DFT results

Nd2CoMnO6 [P21/c]; r2SCAN+U shifted to the HSE06 gap; refractive index at long wavelengths: 2.40; electronic permittivity: 5.74; refractive index at 589 nm: 2.60; birefringence at long wavelengths: 0.027; birefringence at 589 nm: 0.036; onset of direct absorption at 1 per μm: 3.00 eV
CrMnIr6 [P4/mmm, tetragonal]; r2SCAN; colour CIELAB (L*): 85; colour CIELAB (a*): 0.00; colour CIELAB (b*): -2; colour CIELAB (C*): 2
Ca3La3Ge4 [Amm2, orthorhombic]; r2SCAN; absorption of a small sphere in water (400 to 700 nm): 15 μm²/μm³; absorption of a small sphere in water (700 to 1350 nm): 3.8 μm²/μm³
LaY3Bi4 [Cmmm, orthorhombic]; r2SCAN+rVV10; plasma frequency: 1.74 eV; rms Fermi velocity: 5.86 ×10⁵ m/s; resistivity times mean free path: 98.0 ×10⁻¹⁶ Ω m²; lowest plasma frequency: 1.69 eV; highest plasma frequency: 1.85 eV; resistivity times mean free path along best axis: 88.2 ×10⁻¹⁶ Ω m²
Na2CoP2O7 [P4_2/mnm, tetragonal]; r2SCAN+U; energy of formation: -2.34 eV/atom
CaFe3Si4O12 [C2, monoclinic]; r2SCAN+U shifted to the HSE06 gap; onset of direct absorption at 1 per μm: 3.34 eV; calculated onset above band gap: 0.18 eV; onset of direct absorption at 10 per μm: 6.48 eV; direct absorption at 589 nm: 0.00 per μm; efficiency of an ideal solar cell 0.5 μm thick by direct absorption: 1.1 %
ScPd2In4 [P4/mmm]; r2SCAN; unscreened plasma energy of free electrons: 4.53 eV; least unscreened plasma energy over polarisations: 4.13 eV; lowest plasmon: 11.98 eV; plasmonic quality −ε1/ε2 at 633 nm: 0.19; sunlight absorbed by an opaque piece: 42 %; daylight through a 10 nm film: 30 %
La2Mg6Ge3 [P-62m, hexagonal]; r2SCAN; mean Bader charge (La): 1.40 e; mean Bader charge (Ge): -2.81 e